formula & space group & method & result & lab value \\
\hline
CaBi4O9 & Cmc21 & r²SCAN & density 8.32 g/cm³; energy above competing phases 0 meV/atom; cohesive energy 4.04 eV/atom & - \\
monoclinic MoO$_2$Sc & P2/c & r²SCAN & density 5.40 g/cm³; energy above competing phases 428 meV/atom; cohesive energy 6.21 eV/atom; states at Fermi level 0.26 per eV per atom & - \\
monoclinic La$_2$Ru$_2$Y$_3$ & C2/c & r²SCAN & density 6.39 g/cm³; energy above competing phases -20 meV/atom; cohesive energy 5.02 eV/atom; states at Fermi level 0.94 per eV per atom & - \\
orthorhombic N$_3$Sc$_2$Ti & Immm & r²SCAN & density 4.68 g/cm³; energy above competing phases 12 meV/atom; cohesive energy 6.61 eV/atom; states at Fermi level 0.24 per eV per atom & - \\
monoclinic OSc$_4$ & P2/m & r²SCAN & density 3.38 g/cm³; energy above competing phases 30 meV/atom; cohesive energy 5.05 eV/atom; states at Fermi level 0.79 per eV per atom & - \\
tetragonal Bi$_2$La$_4$Te & I4/mmm & r2SCAN+rVV10 & density 7.56 g/cm³; energy above competing phases 17 meV/atom; cohesive energy 4.80 eV/atom; states at Fermi level 0.64 per eV per atom & - \\
hexagonal Mg$_2$Ni & - & r²SCAN & density 3.55 g/cm³; energy above competing phases -31 meV/atom; cohesive energy 2.81 eV/atom; states at Fermi level 0.47 per eV per atom & density 3.46 g/cm³ (Mg2Ni type) \\
AlHf$_2$N MAX phase & P6$_3$/mmc & GGA-PBEsol & density 10.72 g/cm³; energy above competing phases 5 meV/atom; states at Fermi level 0.33 per eV per atom & - \\
monoclinic GeLiSbSe$_3$ & P2$_1$ & r2SCAN+rVV10 & density 5.20 g/cm³; energy above competing phases 36 meV/atom; cohesive energy 3.30 eV/atom & - \\
rhombohedral Li$_5$RhZn$_2$ & R-3m & r²SCAN & density 3.68 g/cm³; energy above competing phases 18 meV/atom; cohesive energy 2.23 eV/atom; states at Fermi level 0.37 per eV per atom & - \\
orthorhombic CuSc$_2$Se & Cmcm & r2SCAN+rVV10 & density 5.11 g/cm³; energy above competing phases 20 meV/atom; cohesive energy 4.86 eV/atom; states at Fermi level 0.53 per eV per atom & - \\
tetragonal BaK$_4$Nb$_5$O$_{15}$ & P4/mmm & r²SCAN & density 5.09 g/cm³; energy above competing phases 1 meV/atom; cohesive energy 6.07 eV/atom; states at Fermi level 0.15 per eV per atom & - \\
zinc blende SZn & F-43m & r²SCAN & density 4.13 g/cm³; energy above competing phases -599 meV/atom; cohesive energy 3.19 eV/atom & density 4.09 g/cm³ (sphalerite), cohesive energy 609 kJ/mol (zinc blende) \\
trigonal GaS$_3$Sn & P-31m & r2SCAN+rVV10 & density 4.20 g/cm³; energy above competing phases 278 meV/atom; cohesive energy 3.55 eV/atom & - \\
Rh3S8 & R-3 & r²SCAN & density 5.11 g/cm³; energy above competing phases -27 meV/atom; cohesive energy 4.12 eV/atom; states at Fermi level 0.41 per eV per atom & - \\
triclinic Ag$_4$S$_5$Te & P1 & r2SCAN+rVV10 & density 5.61 g/cm³; energy above competing phases 84 meV/atom; cohesive energy 3.05 eV/atom & - \\
La2Rh2Zn15 & C2/m & r²SCAN & density 7.82 g/cm³; energy above competing phases 14 meV/atom; cohesive energy 2.51 eV/atom; states at Fermi level 0.40 per eV per atom & - \\
Ni2Mo3O8 & P63mc & r2SCAN+U & density 6.23 g/cm³; energy above competing phases 127 meV/atom & - \\
K2ZnBr4 & P21/m & r2SCAN+rVV10 & density 3.44 g/cm³; energy above competing phases -17 meV/atom; cohesive energy 2.95 eV/atom & - \\
monoclinic MnO$_6$V$_2$ & - & r2SCAN+U & density 4.14 g/cm³; energy above competing phases -16 meV/atom & - \\
monoclinic Ca$_5$N$_6$Si$_2$ & C2/c & r²SCAN & density 3.07 g/cm³; energy above competing phases -31 meV/atom; cohesive energy 5.08 eV/atom & - \\
rhombohedral Ga$_5$NSr$_6$ & R-3c & r²SCAN & density 4.46 g/cm³; energy above competing phases -17 meV/atom; cohesive energy 3.07 eV/atom; states at Fermi level 0.58 per eV per atom & density 4.4 g/cm³ (trigonal, X-ray density) \\
orthorhombic Cu$_4$In$_9$Sc$_{11}$ & Cmmm & r²SCAN & density 6.02 g/cm³; energy above competing phases 6 meV/atom; cohesive energy 3.89 eV/atom; states at Fermi level 0.55 per eV per atom & - \\
monoclinic Sb$_2$Te$_3$ & C2/m & r2SCAN+rVV10 & density 6.26 g/cm³; energy above competing phases 35 meV/atom; cohesive energy 2.71 eV/atom & Sb2Te3 (R-3m): density 6.49 g/cm³, cohesive energy 2.53 eV per atom (heats of formation) \\